Calculated properties

Bi3Au8Ca (R3m, No. 160)
functional: r2SCAN+rVV10
formation energy per atom: -0.20 eV/atom

Bi3Ca5O (I4/mcm, No. 140)
functional: hybrid DFT (HSE06)
formation energy per atom: -1.44 eV/atom

Na2SiO3 (Cmc21, No. 36)
functional: r2SCAN+rVV10
formation energy per atom: -2.60 eV/atom
measured: formation enthalpy = -1528 kJ/mol (298.16 K, crystalline)

Al4CdSb4S (I-4, No. 82)
functional: r2SCAN+rVV10
formation energy per atom: -0.30 eV/atom

Hf3ZrBN3 (R3m)
functional: DFT (r2SCAN)
formation energy per atom: -1.60 eV/atom

Al3Ba2Ge (Pmm2, No. 25)
functional: DFT (r2SCAN)
formation energy per atom: -0.43 eV/atom

Y5As4S (Immm)
functional: DFT (r2SCAN)
formation energy per atom: -1.94 eV/atom

rock-salt BaS (Fm-3m, No. 225)
functional: r2SCAN+rVV10
formation energy per atom: -2.45 eV/atom
measured: formation enthalpy = -110 kcal/mol (298 K)

Zn3Ni20B6 (Fm-3m, No. 225)
functional: DFT (r2SCAN)
formation energy per atom: -0.27 eV/atom

Ta3GdO9 (P21/m, No. 11)
functional: DFT (r2SCAN)
formation energy per atom: -3.29 eV/atom

Ga4Ni4Y3 (Immm, No. 71)
functional: DFT (r2SCAN)
formation energy per atom: -0.60 eV/atom

Hf3ScN4 (Cmmm, No. 65)
functional: DFT (r2SCAN)
formation energy per atom: -2.01 eV/atom